[PBEsol on r²SCAN geometries] intrinsic stacking fault (ISF) on the (111) plane of random zincblende In₀.₅Al₀.₅P, without segregation (remark: the same calculation in r2SCAN missed its lab check): stacking fault energy = 11.9 mJ/m²
[RPBE on r²SCAN geometries] ruthenium metal in P6₃/mmc, Mg solute atom at an Ru lattice site near the I2 SF on (0001) (remark: not checked against measurements; the reference site may not be converged): ΔE_seg (site adjacent to the fault plane, nearest position, negative = segregation favored) = -0.530 eV
[ωB97X-D3(BJ)] gaseous Ir(acac)(cod)⁺, doublet, cation of: (acetylacetonato)(1,5-cyclooctadiene)iridium: zero point energy (ZPE) = 8.170 eV
[DFT (r2SCAN)] vanadium disilicide in P6₂22, complex of one Si atom on an V site and one V vacancy (remark: not checked against measurements; a lower path may exist; uses lower magnetic states in which it wasn't relaxed): migration volume along c = 13.7 Å³, Vineyard prefactor of the jump rate, c-axis hop = 32 THz, magnitude of the imaginary frequency at the saddle point along c = 3.3 THz
[ωB97X-D3(BJ)] the transition state of the gas-phase reaction RuCp2 + SiF(OSiH3)3 → RuCpF + Si(OSiH3)3(cyclo[CHCHCHCHCH]), singlet path, step 2 of 2; second reactant: a molecular model of a fluoride; surface modeled: silica: d(Si–C) for the bond formed by the reaction = 1.93 Å, Mayer bond index of the Si-C bond that the reaction creates = 0.92
[HSE06-D3(BJ)//r²SCAN+rVV10] ZnF₂ (110), reaction ZnH* + F* → Zn vacancy + ZnHF(g) at a top Zn atom (originally bonded to 5 F), 1.65 nm² cell (remark: not checked against measurements; a state may be metastable): etch product desorption energy = 2.59 eV
[DFT-LDA] 5-layer stack of H-MoTe2 in AbA BcB AbA BcB AbA stacking, sites lettered from the bottom, anions in capitals (remark: not checked against measurements): lattice const. (fixed to the 1L value) = 3.465 Å, out-of-plane potential difference (top minus bottom, in vacuum) = 0.0 mV, out-of-plane 2D polarisation (positive upwards) = 0.000 pC/m
[r²SCAN on HSE06 geometries] silicon, (C_Si–Coᵢ) defect complex, charge 0, spin 1/2, about C2v symmetry, nucleus: Si with 4 Si at 2.35 to 2.46 Å and 1 Co at 2.66 Å, 2.66 Å from the atom with the most spin, mean of 4 alike: local spin population from Voronoi analysis = -0.015 electrons
[rev-vdW-DF2] O-transfer step from adsorbed CH₃C(O)CHC(CH₂)O to the Mo(321) surface, CH₃C(O)CHC(CH₂)O* → CH₃C(O)CHCCH₂* + O*: stretched C-O bond length in the TS geometry (bond breaking) = 1.91 Å, imaginary frequency of the transition state (magnitude, rigid slab) = 450 cm-1, q_Bader(ads) at the TS = -1.90 e, zero-point energy correction to the forward activation energy = -0.05 eV
[rev-vdW-DF2] otherwise H-covered 4H-SiC(000-1) with bilayer steps, band of the antisymmetric Si-H stretch of SiH3 bonded to Si (one mode per cell) at the reacting site after the step SiH4(g) → SiH3* + H* (at an atom of a step's edge and the lower terrace's nearest (bare Si and bare C); with very narrow terraces), 2.6 nm² cell (remark: the product may have lower forms): harmonic vibrational frequency = 2130 cm-1
[a collision-limit estimate on ωB97M-V//PBE0-D3(BJ)] gas-phase reaction BCl3(OMe2) → BCl3 + Me2O (remark: not checked against measurements): log10 of an upper bound on the high-pressure rate constant in s⁻¹ at 200 °C = 12.3
[LAK] LiHg₃ in P6₃/mmc, r2SCAN structure: areal ballistic conductance for transport normal to the (0001) plane = 0.604 ×10¹⁵ S/m², areal ballistic conductance for transport normal to the (10-10) plane = 0.478 ×10¹⁵ S/m², areal ballistic conductance for transport normal to the (11-20) plane = 0.495 ×10¹⁵ S/m², areal ballistic conductance for transport normal to the (10-11) plane = 0.576 ×10¹⁵ S/m²
[LAK on r²SCAN geometries] amorphous InGaZnO_x (In/Ga/Zn molar ratio 1/3/2), H atom (neighbours Ga at 1.58 Å (which has 3 O); nearest O at 2.44 and 2.53 Å) at an O vacancy holding two H (charge 0; as two H on metals; the missing O was bonded to 2 Ga and 1 Zn; nearest metals Ga at 1.7 Å, Zn at 2.0 Å, Ga at 2.0 Å, Ga at 3.1 Å and In at 3.4 Å) (remark: such values missed their lab check, which had only other elements; a learned potential made the glass): ²H C_Q = 0.074 MHz, ηQ = 0.20
[rev-vdW-DF2//r²SCAN+rVV10] amorphous InGaZnO4 with 6.9 OH per nm², reaction O-[C3H9Si]* + MoO2Cl2 → O-MoO2Cl* + [C3H9Si]Cl at a full inhibitor layer of (dimethylamino)trimethylsilane (bound by SiMe3(NMe2) + H* → SiC3H9* + C2H7N; 3.4 per nm²), less one molecule per cell,, 1.16 nm² cell (remark: not checked against measurements; an unconfirmed saddle; one patch of a glass that a learned potential made; other bonds change too; the slab has a lower form): energy of the transition state with respect to the separated reactants = 0.69 eV, transition-state energy relative to the adsorbed state = 1.79 eV
[r²SCAN+rVV10//rev-vdW-DF2] surface reaction Rh(CH₂CHCH₂)(CO)₂* + O* ⟶ Rh(CH₂CHCH)(CO)₂* + OH* on the Rh(111) slab (remark: this method puts whole depositions too far uphill; the slab's lower magnetic state isn't used): reaction energy at infinite separation of the adsorbed species = -0.03 eV
[r²SCAN-D4//ωB97X-D3(BJ)] the gas-phase dissociation SnCl2(NHMe2) → SnCl2 + HNMe2 (remark: not checked against measurements): bond dissociation energy at 0 K = 1.18 eV
[hybrid DFT (HSE06)] Si2N2O in Cmc21, Cu on Si's site, charge -2, spin 1/2, about C1 symmetry, nucleus: Si with 1 O at 1.63 Å and 3 N at 1.65 to 1.74 Å, 2.98 Å from the atom with the most spin (remark: the isotropic part lacks core polarization): weakest principal silicon-29 hyperfine coupling = 4.74 MHz, median-magnitude eigenvalue of A(²⁹Si) = 5.18 MHz, largest-magnitude principal value of the ²⁹Si hyperfine tensor = 6.36 MHz
[DFT (r2SCAN)] scandium trialuminide in Pm-3m, 1/6[11-2](111) slip, between atomic planes 2.34 Å apart, under 2% tensile biaxial strain in the plane (remark: not checked against measurements): unstable stacking energy, atoms relaxed only perpendicular to the fault plane = 624 mJ/m², normalised shear displacement at the peak of the γ-line, out-of-plane relaxation only = 0.76, theoretical shear strength from the maximum slope of the γ-surface slip path, with relaxation only perpendicular to the slip plane = 7.59 GPa, GSFE at full slip (normal relaxation only) = 581 mJ/m²
[PBE0-D3(BJ)//ωB97X-D3(BJ)] reactant complex (RC) of the protolysis IrCl₃(g) + CH₃OH(g) → Ir(CH₃O)Cl₂(g) + HCl(g), triplet (remark: not checked against measurements; strong spin-orbit coupling is left out): ΔH(298 K) relative to separated reactants = -118.1 kJ/mol
[hybrid DFT (HSE06)] magnesia, Cu_Mg defect, in its lowest form at each charge (remark: not checked against measurements): variation in defect formation energy with Fermi level at the top of the valence band, charge state -1, isotropic volume change of -1.5% = 74 meV, variation in defect formation energy with Fermi level at the top of the valence band, charge state -1, isotropic volume change of +1.5% = -72 meV, strain-induced change in formation energy of the defect in charge state -1 with the Fermi level at the valence band maximum, most favourable orientation, (001) biaxial strain of -2% = 67 meV, strain-induced change in formation energy of the defect in charge state -1 with the Fermi level at the valence band maximum, most favourable orientation, (001) biaxial strain of +2% = -178 meV, change in defect formation energy at -1% strain under uniaxial stress along [110] for charge state -1, most favorable orientation, Fermi level at the VBM = -3 meV, change in defect formation energy at +1% strain under uniaxial stress along [110] for charge state -1, most favorable orientation, Fermi level at the VBM = -79 meV
[HSE06 on r²SCAN geometries] carbon in Fd-3m, (111) CTB, under 3% tensile strain along the plane's normal, counting the work against that constant stress (remark: not checked against measurements): fault energy per unit area = 47.6 mJ/m²
[RPBE on rescaled r²SCAN geometries] iridium in Fm-3m, nitrogen diffusing interstitially (remark: the same calculation in r2SCAN missed its lab check on diffusivities): migration barrier for 3D diffusion without ZPE correction = 2.07 eV, migration energy Em for three-dimensional diffusion including r2SCAN ZPE = 2.03 eV
[r²SCAN + T-matrix and Boltzmann transport] zinc-blende GaAs in F-43m, Ge on As's site, charge -1, no free-carrier scattering, 1e20 defects/cm³ (remark: this method missed its lab check on dopants that give free carriers; the change in the bonds probably reaches beyond the atoms calculated): mean phonon-defect scattering rate τ⁻¹ at 0.5 THz from the mass perturbation VM alone = 1.2e-05 ns⁻¹, mean phonon-defect scattering rate τ⁻¹ at 1 THz from the mass perturbation VM alone = 0.00022 ns⁻¹, mean phonon-defect scattering rate τ⁻¹ at 1.5 THz from the mass perturbation VM alone = 0.0016 ns⁻¹, mean phonon-defect scattering rate τ⁻¹ at 2 THz from the mass perturbation VM alone = 0.011 ns⁻¹, mean phonon-defect scattering rate τ⁻¹ at 3 THz from the mass perturbation VM alone = 0.021 ns⁻¹, mean phonon-defect scattering rate τ⁻¹ at 4 THz from the mass perturbation VM alone = 0.0079 ns⁻¹
[B2GP-PLYP-D3(BJ)//ωB97X-D3(BJ)] the gas-phase dissociative electron attachment e⁻ + WF3(NH2) → WF2(NH2) + F⁻ (remark: not checked against measurements; a ground state's spin is unsure): reaction threshold energy from thermochemistry at 0 K = 1.85 eV